SrTlB2O6 in R-3 / MACE-MPA-0 (machine-learned potential) / volume per atom 13.6 Å3/atom
Y3ScGeBiS2 in Pm / PET-OMat-S (machine-learned potential) / volume per atom 24.1 Å3/atom